{"formula": "tetragonal LaC₂", "sg": "I4/mmm", "case": "at the r2SCAN equilibrium geometry", "xc": "r2SCAN with spin–orbit coupling", "product ρλ of resistivity and mean free path (constant mean free path, along a) [×10⁻¹⁶ Ω m²]": 15.0, "product ρλ of resistivity and mean free path (constant mean free path, along c) [×10⁻¹⁶ Ω m²]": 9.69, "product ρλ of resistivity and mean free path (constant mean free path, from the conductivity's mean over directions) [×10⁻¹⁶ Ω m²]": 12.7}
{"formula": "Ta₂NiSe₅", "sg": "Cmcm", "case": "r²SCAN geometry, a < b < c setting", "xc": "r2SCAN with spin–orbit coupling", "remark": "without dispersion, so weakly bound layers or chains may lie too far apart", "product ρλ of resistivity and mean free path (constant mean free path, along a) [×10⁻¹⁶ Ω m²]": 49.3, "product ρλ of resistivity and mean free path (constant mean free path, along b) [×10⁻¹⁶ Ω m²]": 775, "product ρλ of resistivity and mean free path (constant mean free path, along c) [×10⁻¹⁶ Ω m²]": 415, "product ρλ of resistivity and mean free path (constant mean free path, from the conductivity's mean over directions) [×10⁻¹⁶ Ω m²]": 125}
{"formula": "Pd5AgP", "sg": "P4/mmm", "case": "r2SCAN structure", "xc": "LAK", "product ρλ of resistivity and mean free path (constant mean free path, along a) [×10⁻¹⁶ Ω m²]": 14.1, "product ρλ of resistivity and mean free path (constant mean free path, along c) [×10⁻¹⁶ Ω m²]": 12.6, "product ρλ of resistivity and mean free path (constant mean free path, from the conductivity's mean over directions) [×10⁻¹⁶ Ω m²]": 13.6}
{"formula": "L12 LaTl3", "sg": "Pm-3m", "case": "r2SCAN structure", "xc": "LAK", "product ρλ of resistivity and mean free path (constant mean free path) [×10⁻¹⁶ Ω m²]": 13.4}